Calculated properties

With MACE-MPA-0 (machine-learned potential), we obtain for MgZn4SeTe4 (space group Imm2, no. 44) (remark: without LO-TO splitting) a highest-frequency Γ mode without LO–TO splitting of 271 1/cm.

Calculations on WSe3 (space group Pm-3m) (+2.4% biaxial strain in the (001) plane) with vdW-DF-cx (remark: doubtful: the k-mesh, or the interpolation on it, may be too coarse; without LO-TO splitting) yield a highest-frequency Γ mode without LO–TO splitting of 250 1/cm.